tetragonal calcium silver germanide (CaAg2Ge2) (I4/mmm) / PBEsol / minimum optical phonon frequency ω_min at the Γ point (imaginary modes negative): 65.78 1/cm
CrNb2CN2 (Immm), +3% biaxial strain in the (010) plane / PBEsol / mean density of states in a window of roughly ±0.4 eV centred on EF: 0.484 states/eV per atom / largest normal-mode wavenumber at the simulation cell's Brillouin-zone center: 678.2 1/cm / largest on-site spin moment: 2.078 μ_B / energy difference ΔE with respect to the unstrained lattice: 29.37 meV/atom / half-trace of the in-plane stress tensor (compression negative): 14.13 GPa
HfZr2Ag (Cmmm) / LAK / computed band gap: 0.00 eV
cubic V-Fe compound V3Fe (Pm-3n), -0.75% isotropic strain within the (001) plane / r2SCAN / minimum optical phonon frequency ω_min at the Γ point (imaginary modes negative): 185.4 1/cm